Computed values

(010) SiO2 surface (space group Pna2_1, no. 33), 7.1 Å thick film; HSE06@PBE; ionization energy: 9.38 eV; vs experimental value: SiO2 (amorphous): ionisation energy 9.4 eV
6H-CdI2 (space group P-3m1, no. 164), two-dimensional (2D) nanosheet, 1-layer; HSE06; ionization energy: 6.96 eV
(100) RbAuI3 surface (space group C2/m, no. 12), 11.7 Å thick film; HSE06@PBE; ionization energy: 5.59 eV
(11-20) NaInSe2 surface (space group R-3m, no. 166), 4.0 Å thick film; PBEsol; ionization energy: 5.64 eV